| Compound | Symmetry | Functional | Result |
|---|---|---|---|
| NaBH4 | Pnma | DFT (r2SCAN) | hole effective mass along the a axis 2.9 m0; c-axis hole effective mass 3.5 m0; effective hole mass parallel to b 4.0 m0 |
| VCo5Ga4 | P4/mmm | DFT (r2SCAN) | electron occupation of the 4p subshell per gallium atom 2.4; barycentre of the filled part of the Ga 4p band referenced to the Fermi energy -4.51 eV |